{"compound": "CaNiIn₄", "space_group": "No. 63", "method": "r2SCAN", "remark": "not checked against measurements", "share of the projected density of states at the Fermi level (In p orbitals) [%]": 58, "share of the projected density of states at the Fermi level (In d orbitals) [%]": 1}